DFT (r2SCAN) gives AlW2O6 (space group P42/mnm) a shear modulus G of 153 GPa and a tensile modulus of 390 GPa.
r2SCAN+rVV10 gives Rb2BeSiTe2Se2 (space group C2/c) a shear modulus G of 11 GPa and a tensile modulus of 29 GPa.
DFT (r2SCAN) gives Ti19Ge4N16 (space group R-3m) a shear modulus G of 147 GPa and a tensile modulus of 365 GPa.
DFT (r2SCAN) gives NiPt (space group P3m1) a shear modulus G of 95 GPa and a tensile modulus of 250 GPa.